crystal & space group & system & method & remark & result \\
\hline
monoclinic hafnium oxide & P2$_{1}$/c & W interstitial, overall spin moment 1 μB when the defect charge is +3, 0 μB when it is +2 & r2SCAN & - & configuration coordinate displacement ΔQ for the +3/+2 transition 2.53 amu^½ Å; ΔR$_{max}$ between charge states +3 and +2 0.11 Å \\
PbZr$_{0.5}$Ti$_{0.5}$O$_{3}$(001) thin-film capacitor (polar tetragonal P4mm phase) with TiC(001) electrodes at zero bias (short circuit) & - & 16 cation planes thick, ending in (Zr,Ti)O2 below and PbO above, ordered alloy, rock-salt TiC strained to fit the film, abrupt single-domain model, polarized toward the top interface & r2SCAN+rVV10 & not checked against measurements & average out-of-plane polar cation–anion displacement in the bulk 0.42 Å \\